Compound & Space group & Theory & Remark & Transverse sound velocity v_t of the polycrystalline aggregate [km s⁻¹] & Debye temperature Θ_D from the average sound velocity [K] \\
\hline
LaLu₂Y₃Bi₆ & C2/m & MACE-MPA-0 (machine-learned potential) & - & 1.838 & 191.5 \\
Ga₄S₄TeSe & Imm2 & PET-OMAD-S+D3(BJ) (machine-learned potential) & - & 2.220 & 255.9 \\
MnPdPt₂O₆ & Cmmm & MACE-MPA-0 (machine-learned potential) & not the ground state & 2.657 & 390.4 \\
CrCo₂Ni₂ & C2/m & MEAM (force field) & - & 2.903 & 434.8 \\